| Compound | Symmetry | Method | Reflectance (450 nm) [%] | Reflectance (550 nm) [%] | Reflectance (633 nm) [%] | Reflectance (650 nm) [%] |
|---|---|---|---|---|---|---|
| Sc2NiIr3 | R-3m | r2SCAN meta-GGA | 65 | 66 | 66 | 66 |
| Zr3Ir4Ge2Si2 | Immm | r2SCAN meta-GGA | 49 | 47 | 49 | 49 |
| BaRh2In2 | P4/nmm | r2SCAN meta-GGA | 52 | 59 | 59 | 59 |
| Na4AuSn | Fmmm | r2SCAN meta-GGA | 62 | 43 | 42 | 43 |
| In1 Mg3 Zn1 | C2/m, #12 | r2SCAN meta-GGA | 88 | 87 | 87 | 87 |
| Au1 Ga1 Y1 | P-6m2, #187 | r2SCAN meta-GGA | 42 | 54 | 51 | 50 |
| Ru2 Ta3 W1 | Imma, #74 | r2SCAN meta-GGA | 59 | 59 | 59 | 59 |
| Ca8 Cu1 N2 | C2/m, #12 | r2SCAN meta-GGA | 27 | 34 | 42 | 43 |
| Pd2Pt | I4/mmm | r2SCAN meta-GGA | 68 | 73 | 76 | 77 |
| Ga2 Hf6 Ni1 | P-62m, #189 | r2SCAN meta-GGA | 51 | 53 | 51 | 50 |
| BaMgGa2Si | Imm2 | r2SCAN meta-GGA | 58 | 51 | 51 | 51 |
| Tl8HgS4 | R-3m | r²SCAN+rVV10 | 38 | 38 | 41 | 42 |
| In2 La3 Mg1 | P4/mmm, #123 | r2SCAN meta-GGA | 58 | 61 | 54 | 54 |
| Zr6Ga3C2N | C2/m | r2SCAN meta-GGA | 50 | 52 | 53 | 54 |
| ordered Ba0.5Sr0.5Zn2 | Imm2, #44 | r2SCAN meta-GGA | 61 | 59 | 58 | 57 |
| Sr2Au2In | C2/c | r2SCAN meta-GGA | 58 | 62 | 69 | 69 |
| La1 Pt8 Sr3 | R3m, #160 | r2SCAN meta-GGA | 46 | 61 | 61 | 62 |
| Ce1 P2 Ru2 | I4/mmm, #139 | r2SCAN meta-GGA | 48 | 53 | 53 | 53 |
| Ge2 Pd7 Y3 | I4/mmm, #139 | r2SCAN meta-GGA | 48 | 57 | 53 | 52 |
| Ba5AuZn4 | P4/mmm | r2SCAN meta-GGA | 63 | 56 | 48 | 48 |
| Cd1 Cu4 Er1 | F-43m, #216 | r2SCAN meta-GGA | 54 | 66 | 68 | 67 |
| Ga2 Pd2 Sm1 | I4/mmm, #139 | r2SCAN meta-GGA | 33 | 58 | 67 | 69 |
| Ga9 Y1 Zr2 | P4/mmm, #123 | r2SCAN meta-GGA | 64 | 61 | 59 | 59 |
| Ni2 W1 Zn1 | P4/mmm, #123 | r2SCAN meta-GGA | 48 | 56 | 61 | 61 |
| Au4 Ga1 La5 | P4/mmm, #123 | r2SCAN meta-GGA | 52 | 63 | 61 | 60 |
| Mo5 Nb7 | Cmmm, #65 | r2SCAN meta-GGA | 60 | 60 | 60 | 61 |
| Ba1 Ga1 Ge2 Mg1 | I-4m2, #119 | r2SCAN meta-GGA | 59 | 53 | 46 | 45 |
| La1 Se6 Sr5 | C2/m, #12 | r²SCAN+rVV10 | 16 | 12 | 10 | 9 |
| Ni8AlP2 | Immm | r2SCAN meta-GGA | 47 | 56 | 61 | 62 |
| Al4 In1 La2 Zn3 | P-4m2, #115 | r2SCAN meta-GGA | 60 | 58 | 58 | 58 |
| Al1 Au6 Sr1 | P4/mmm, #123 | r2SCAN meta-GGA | 49 | 72 | 76 | 77 |
| La3 Ni4 Sn2 | C2/m, #12 | r2SCAN meta-GGA | 48 | 51 | 55 | 55 |